Computed values

According to r2SCAN (CP2K, on a learned potential's structure, mesh ang: 28, transmission mesh ang: 130), a Σ3 (110) twist grain boundary in Cu with a vacancy at the tight site has an area-specific resistance of 0.133 fΩ m².
According to r2SCAN (our DFT code, on a learned potential's structure, mesh ang: 28, transmission mesh ang: 130), the C-doped Ru (20-21) GB (substitutional, loose site) has an area-specific resistance of 0.813 fΩ m².
At the LDA (SIESTA, on a learned potential's structure, basis: double-ζ polarised, mesh ang: 28, reach ang: 12, transmission mesh ang: 130) level, a (10-13) grain boundary in Ru with O in hole 1 and C for its roomy atom and S for its tight atom shows an area-specific resistance of 1.199 fΩ m².
At the LDA (SIESTA, on a learned potential's structure, basis: double-ζ polarised, mesh ang: 28, transmission mesh ang: 130) level, a Σ9(221) grain boundary in Cu with S in hole 1 shows an area-specific resistance of 0.743 fΩ m².
According to LDA (CP2K, on a learned potential's structure), a Σ5(210) grain boundary in copper with the host atom at the large-volume site replaced by oxygen and the one at the small-volume site removed has an area-specific resistance of 1.156 fΩ m².
At the LDA (CP2K, on a learned potential's structure, grid ry: 600, mesh ang: 28, transmission mesh ang: 130) level, a (11-22) grain boundary in Ru with its roomy atom taken out and its tight atom taken out shows an area-specific resistance of 0.62 fΩ m².
At the LDA (CP2K, on a learned potential's structure, grid ry: 600, mesh ang: 28, transmission mesh ang: 130) level, the S-doped Ru (10-11) GB (substitutional, loose site) shows an area-specific resistance of 0.636 fΩ m².
At the r2SCAN (our DFT code, on a learned potential's structure) level, a (10-11) grain boundary in Ru with interstitial O at site 1 and substitutional O at the loose site shows an area-specific resistance of 0.969 fΩ m².
At the LDA (CP2K, unrelaxed, basis: double-ζ polarised, grid ry: 600, mesh ang: 28, reach ang: 12, transmission mesh ang: 130) level, the Mo Σ9(114) grain boundary shows an area-specific resistance of 0.878 fΩ m².
According to r2SCAN (CP2K, on a learned potential's structure, mesh ang: 28, transmission mesh ang: 130), the O-doped Mo Σ7(123) GB (interstitial positions 1 and 3 occupied) has an area-specific resistance of 1.493 fΩ m².
According to r2SCAN (CP2K, on a learned potential's structure, mesh ang: 28, transmission mesh ang: 130), the molybdenum Σ19(116) boundary with S incorporated interstitially at position no. 1 has an area-specific resistance of 1.109 fΩ m².
According to r2SCAN (our DFT code, on a learned potential's structure), Mo Σ3(111) with C_i at GB site 1 has an area-specific resistance of 1.145 fΩ m².